First-principles data

We ran DFT-r2SCAN on Cd2Mg2SeTe3 [P3m1] (+4.5% shear strain between [1-100] and [11-20]) and found that its calculated band gap is 1.6 eV.

When Mg2Hg2SeTe3 [P3m1] is calculated with MVS, the calculated band gap is 1.1 eV.